## Sr2InZrS5 (Cmc21)
r²SCAN results
electron effective mass m_e* along the a direction: 0.51 mₑ
m_e* along c: 0.58 mₑ
effective electron mass in the b direction: 0.70 mₑ

## Na2ScPuS4 (P2/m)
r²SCAN results
effective electron mass in the b direction: 5.1 mₑ
electron effective mass along a direction 2° from [100]: 7.8 mₑ

## BaNb2O6 (Pbam)
r²SCAN results
m_e* along c: 0.51 mₑ
effective electron mass in the b direction: 2.9 mₑ
electron effective mass m_e* along the a direction: 4.5 mₑ

## C4H5O3F3 (C2)
r²SCAN+rVV10 results
effective electron mass in the b direction: 17 mₑ
electron effective mass at 12° from c*: 22 mₑ

## K2TiI4Cl2 (C2/m)
r²SCAN+rVV10 results
effective electron mass in the b direction: 1.2 mₑ
m_e* along c: 1.6 mₑ

## Na2LiSbCl6 (R3)
r²SCAN+rVV10 results
electron effective mass in the ab plane: 4.4 mₑ
m_e* along c: 1.1 mₑ

## Cs3AgHg2Cl8 (P-3m1)
r²SCAN+rVV10 results
electron effective mass in the ab plane: 0.39 mₑ
m_e* along c: 0.69 mₑ

## Zn2TeSe (P-4m2)
r²SCAN+rVV10 results
electron effective mass in the ab plane: 0.14 mₑ
m_e* along c: 0.13 mₑ

## Cs3Np3ZrS8 (R-3m)
r²SCAN+rVV10 results
electron effective mass in the ab plane: 0.30 mₑ
m_e* along c: 0.99 mₑ

## gamma-TaON
r²SCAN results
effective electron mass in the b direction: 0.63 mₑ
electron effective mass at 21° from c*: 1.4 mₑ
electron effective mass along a direction 21° from [100]: 5.4 mₑ

## Na7BiO6 (C2/m)
r²SCAN results
effective electron mass in the b direction: 0.39 mₑ
electron eff. mass (15° off the (100) normal): 0.43 mₑ
electron effective mass along a direction 15° from [001]: 0.46 mₑ

## Rb3FeO3 (C2/m)
r²SCAN+U results
electron effective mass at 4° from [101]: 0.60 mₑ
electron effective mass at 2° from [10−1]: 0.69 mₑ
effective electron mass in the b direction: 0.71 mₑ

## TlCuUS3 (Cmcm)
r²SCAN results
m_e* along c: 1.0 mₑ
electron effective mass m_e* along the a direction: 3.0 mₑ
effective electron mass in the b direction: 8.0 mₑ

## In3SeBr7 (P3m1)
r²SCAN+rVV10 results
electron effective mass in the ab plane: 0.35 mₑ
m_e* along c: 0.57 mₑ

## Na3Ca2TaS6 (C2/m)
r²SCAN results
electron eff. mass (3° off the (100) normal): 0.98 mₑ
effective electron mass in the b direction: 1.2 mₑ
electron effective mass along a direction 3° from [001]: 1.3 mₑ

## K2DyTmTe4 (P2/m)
r²SCAN+rVV10 results
effective electron mass in the b direction: 0.41 mₑ
electron effective mass along a direction 3° from [100]: 0.43 mₑ
electron effective mass at 3° from c*: 0.76 mₑ

## Pu2Cl8F (P-1)
r²SCAN+rVV10 results
electron effective mass at 15° from [1−1−1]: 8.9 mₑ
electron effective mass at 6° from [1−11]: 10 mₑ

## RbNdSnBr6 (P312)
r²SCAN+rVV10 results
electron effective mass in the ab plane: 3.5 mₑ
m_e* along c: 5.0 mₑ

## Ba4U3O10 (C2)
r²SCAN+U results
effective electron mass in the b direction: 1.4 mₑ
electron effective mass m_e* along the a direction: 1.7 mₑ

## Ca2GaRuO6 (P21/c)
r²SCAN results
electron effective mass at 17° from c*: 1.4 mₑ
effective electron mass in the b direction: 3.0 mₑ
electron effective mass along a direction 17° from [100]: 3.5 mₑ

## CaSn(PO4)2 (C2/m)
r²SCAN results
effective electron mass in the b direction: 0.51 mₑ
electron eff. mass (6° off the (100) normal): 0.81 mₑ
electron effective mass along a direction 6° from [001]: 0.91 mₑ

## TlCeMo2O8 (P-3m1)
r²SCAN+U results
electron effective mass in the ab plane: 1.4 mₑ
m_e* along c: 17 mₑ

## (NH4)2MoS4 (Pnma)
r²SCAN+rVV10 results
effective electron mass in the b direction: 0.75 mₑ
m_e* along c: 1.6 mₑ
electron effective mass m_e* along the a direction: 1.7 mₑ

## Ba2ZnAsN (P21/m)
r²SCAN+rVV10 results
electron effective mass at 13° from [101]: 0.52 mₑ
effective electron mass in the b direction: 0.60 mₑ
electron effective mass at 2° from [10−1]: 2.3 mₑ

## K3ZnNi2F9 (P4/mmm)
r²SCAN+U results
electron effective mass in the ab plane: 3.0 mₑ

## SrTb2S4 (Pnma)
r²SCAN results
effective electron mass in the b direction: 0.33 mₑ
m_e* along c: 0.68 mₑ
electron effective mass m_e* along the a direction: 1.1 mₑ

## C24H34N2O12 (P-1)
r²SCAN+rVV10 results
electron effective mass at 8° from [110]: 8.7 mₑ
electron effective mass at 8° from [1−10]: 33 mₑ

## C12H28O4P2S4 (P-1)
r²SCAN+rVV10 results
electron effective mass along a direction 18° from [100]: 43 mₑ

## SmErNCl3 (C2/m)
r²SCAN+rVV10 results
effective electron mass in the b direction: 1.1 mₑ
electron effective mass along a direction 10° from [100]: 1.3 mₑ
electron effective mass at 10° from c*: 4.1 mₑ

## Cu2Al2TeSe3 (C2)
r²SCAN results
electron eff. mass (12° off the (100) normal): 0.17 mₑ
effective electron mass in the b direction: 0.18 mₑ
electron effective mass along a direction 12° from [001]: 0.18 mₑ

## RbNa3Ag2As2 (Pm)
r²SCAN+rVV10 results
effective electron mass in the b direction: 0.16 mₑ
electron effective mass at 19° from c*: 0.30 mₑ
electron effective mass along a direction 19° from [100]: 0.44 mₑ

## Zn(O2)Cl2 (P-1)
r²SCAN+rVV10 results
effective electron mass in the b direction: 4.9 mₑ